Simulation summary

(11-20) GdBaO$_2$ surface (R-3m), 5.3 Å thick film by hybrid DFT (HSE06) (remark: doubtful: it includes the strain energy of another functional's geometry) → γ$_{surf}$ 0.93 J/m2
Ti3Te (Pm-3m), (111) surface, 14.1 Å film by PET-OMat-S (machine-learned potential) → γ$_{surf}$ 1.06 J/m2
(010) ZrSnS$_3$ surface (Pnma), 5.5 Å thick film by SG4 (remark: doubtful: it includes the strain energy of another functional's geometry) → γ$_{surf}$ 0.54 J/m2
(100) NiIr$_4$Ru$_4$ surface (I4/mmm), 8.0 Å thick film by hybrid DFT (HSE06) (remark: doubtful: it includes the strain energy of another functional's geometry) → γ$_{surf}$ 3.41 J/m2
(100) CoIrCaSi$_2$ surface (I-4m2), 5.9 Å thick film by optB88-vdW (remark: doubtful: it includes the strain energy of another functional's geometry) → γ$_{surf}$ 2.00 J/m2
(100) NiPt$_4$Fe$_4$ surface (I4/mmm), 4.0 Å thick film by HISS (remark: doubtful: it includes the strain energy of another functional's geometry) → γ$_{surf}$ 2.08 J/m2
(10-11) Sn$_4$Pt$_2$Rh surface (R-3m), 3.6 Å thick film by DFT-PBEsol → γ$_{surf}$ 0.95 J/m2
(110) MnCs$_2$Cl$_6$ surface (Fm-3m), 14.3 Å thick film by hybrid DFT (HSE06) → γ$_{surf}$ 0.10 J/m2
(11-20) Ag$_2$PdY$_3$ surface (P-3m1), 10.0 Å thick film by DFT-PBEsol → γ$_{surf}$ 1.09 J/m2
(100) Tc$_2$P$_3$ surface (C2/m), 20.4 Å thick film by r2SCAN+SOC (remark: doubtful: it includes the strain energy of another functional's geometry) → γ$_{surf}$ 1.30 J/m2
Sc5ZrAu4 (P4/mmm), (101) surface, 9.8 Å film by DFT-PBEsol → γ$_{surf}$ 1.62 J/m2
CsHgBrI2 (P21/m), (110) surface, 10.2 Å film by DFT (r2SCAN) → γ$_{surf}$ 0.06 J/m2
(100) CoFeMn$_2$ surface (I4/mmm), 6.9 Å thick film by MACE-MPA-0 (machine-learned potential) → γ$_{surf}$ 2.43 J/m2
(11-20) Al$_2$Ga$_3$N$_2$As$_3$ surface (R3m), 5.5 Å thick film by DFT (r2SCAN) → γ$_{surf}$ 0.51 J/m2
(100) IrMnCaGe$_2$ surface (I-4m2), 6.0 Å thick film by DFT-PBEsol → γ$_{surf}$ 1.56 J/m2
(110) InCuAuHf surface (F-43m), 4.6 Å thick film by PET-OMAD-S (machine-learned potential) → γ$_{surf}$ 1.18 J/m2
LiC6 (P6/mmm), (10-10) surface, 3.7 Å film by WC (remark: doubtful: it includes the strain energy of another functional's geometry) → γ$_{surf}$ 4.10 J/m2
(100) Ni$_2$PtTi$_2$ surface (P4/mbm), 6.7 Å thick film by DFT (LDA) (remark: doubtful: it includes the strain energy of another functional's geometry) → γ$_{surf}$ 2.89 J/m2
(010) TaZrCrC$_3$ surface (Imm2), 4.5 Å thick film by DFT (r2SCAN) → γ$_{surf}$ 1.62 J/m2
(100) ordered Cd$_{0.6}$Zn$_{0.4}$Te surface (I-4m2), 4.5 Å thick film by PET-MAD-S 1.6 (machine-learned potential) → γ$_{surf}$ 0.26 J/m2
NbVB (I4/mmm), (001) surface, 13.0 Å film by WC (remark: doubtful: it includes the strain energy of another functional's geometry) → γ$_{surf}$ 3.28 J/m2
(100) KCsS surface (P4/nmm), 15.1 Å thick film by DFT (LDA) (remark: doubtful: it includes the strain energy of another functional's geometry) → γ$_{surf}$ 0.27 J/m2
(100) ordered Mg$_{0.4}$Zn$_{0.6}$S$_{0.8}$Se$_{0.2}$ surface (Imm2), 7.8 Å thick film by MACE-MPA-0+D3(BJ) (machine-learned potential) → γ$_{surf}$ 0.64 J/m2
V4Cr (R-3m), (10-11) surface, 3.4 Å film by DFT (LDA) (remark: doubtful: it includes the strain energy of another functional's geometry) → γ$_{surf}$ 3.19 J/m2